Simulation summary

RuO2* → RuO* + O* on Ru(0001) precovered with 3.9 CO/nm², supercell area of 1.02 nm² | harmonic transition-state theory on r2SCAN+rVV10//rev-vdW-DF2 (remark: the same calculation in rev-vdW-DF2 missed its lab check on clean surfaces' barriers) | log10 of the forward rate constant in s⁻¹ (200 °C): 7.4 | log10 of the forward rate constant in s⁻¹ (300 °C): 8.3 | log10 of the forward rate constant in s⁻¹ (400 °C): 8.9 | log10 of the backward rate constant in s⁻¹ (300 °C, per site at unit coverages): 3.1
dissociation step *CHC(O)O → *CO2 + *CH on the (111) facet of Ir | harmonic transition-state theory on RPBE//rev-vdW-DF2 | log10 of the forward rate constant in s⁻¹ (200 °C): 7.1 | log10 of the forward rate constant in s⁻¹ (300 °C): 8.3 | log10 of the forward rate constant in s⁻¹ (400 °C): 9.1 | log10 of the backward rate constant in s⁻¹ (300 °C, per site at unit coverages): -3.8
reaction Co(Me-amd)2* + O* → Co(CH3NC(CH3)NCH2)(Me-amd)* + OH* on Co(0001), Me-amd: N,N'-dimethylacetamidinate | harmonic transition-state theory on optB88-vdW//rev-vdW-DF2 (remark: the same calculation in rev-vdW-DF2 missed its lab check on barriers) | log10 of the forward rate constant in s⁻¹ (200 °C, per site at unit coverages): 2.6 | log10 of the forward rate constant in s⁻¹ (300 °C, per site at unit coverages): 4.5 | log10 of the forward rate constant in s⁻¹ (400 °C, per site at unit coverages): 5.9 | log10 of the backward rate constant in s⁻¹ (300 °C, per site at unit coverages): 7.2
H transfer from adsorbed cyclo[C(CHCH3)CHCHCHCH] to the Si-terminated IrSi(011) surface (indexed with b < a < c) to form adsorbed cyclo[C(CHCH2)CHCHCHCH] | harmonic transition-state theory on r2SCAN+rVV10//rev-vdW-DF2 (remark: the same calculation in rev-vdW-DF2 missed its lab check on barriers) | log10 of the forward rate constant in s⁻¹ (200 °C): 1.4 | log10 of the forward rate constant in s⁻¹ (300 °C): 3.4 | log10 of the forward rate constant in s⁻¹ (400 °C): 4.8 | log10 of the backward rate constant in s⁻¹ (300 °C, per site at unit coverages): 4.5 | log10 of the reaction probability per collision from the gas (300 °C): 0.0
step NH3* + Br* → NH2* + HBr* on Mo(110) with a preadsorbed Br coverage of 3.6 nm⁻², supercell area of 1.12 nm² | harmonic transition-state theory on RPBE//rev-vdW-DF2 | log10 of the forward rate constant in s⁻¹ (200 °C, per site at unit coverages): -6.2 | log10 of the forward rate constant in s⁻¹ (300 °C, per site at unit coverages): -2.9 | log10 of the forward rate constant in s⁻¹ (400 °C, per site at unit coverages): -0.7 | log10 of the backward rate constant in s⁻¹ (300 °C, per site at unit coverages): 10.1
the reaction Al(CH3CH(CH2)CH3)(hfac)* → Al(CH3CH(CH2)CH3)* + hfac* on Al-terminated θ-CuAl2(001), hfac: hexafluoroacetylacetonate | harmonic transition-state theory on optB88-vdW//rev-vdW-DF2 (remark: the same calculation in rev-vdW-DF2 missed its lab check on barriers; the barrier may be too low, as DFT didn't follow the whole path) | log10 of the forward rate constant in s⁻¹ (200 °C): -0.6 | log10 of the forward rate constant in s⁻¹ (300 °C): 1.9 | log10 of the forward rate constant in s⁻¹ (400 °C): 3.7
the reaction TaCl* → Ta* + Cl* on Al-terminated Al3Ta(110) | harmonic transition-state theory on optB88-vdW//rev-vdW-DF2 (remark: the same calculation in rev-vdW-DF2 missed its lab check on barriers) | log10 of the forward rate constant in s⁻¹ (200 °C): 2.7 | log10 of the forward rate constant in s⁻¹ (300 °C): 4.4 | log10 of the forward rate constant in s⁻¹ (400 °C): 5.6 | log10 of the backward rate constant in s⁻¹ (300 °C, per site at unit coverages): 11.3
the reaction HCHO* → HCO* + H* on Mo/N-terminated β-Mo2N(001) | harmonic transition-state theory on RPBE//rev-vdW-DF2 | log10 of the forward rate constant in s⁻¹ (200 °C): 9.6 | log10 of the forward rate constant in s⁻¹ (300 °C): 10.2 | log10 of the forward rate constant in s⁻¹ (400 °C): 10.7 | log10 of the backward rate constant in s⁻¹ (300 °C, per site at unit coverages): 8.5 | log10 of the reaction probability per collision from the gas (300 °C): 0.0